Computed values

crystal  symmetry  case  theory  remark  result
ordered Sc$_{0.125}$Al$_{0.875}$N  Cm, No. 8  [100], [001] shear strain component = +1.5%  DFT (PBEsol)  doubtful  hole effective mass m$_h$* harmonically averaged over directions 0.785 m₀
Sn$_2$LaKO$_6$  Amm2, No. 38  -1% (010) biaxial strain  DFT (PBEsol)  -  effective mass of electrons 0.18 m₀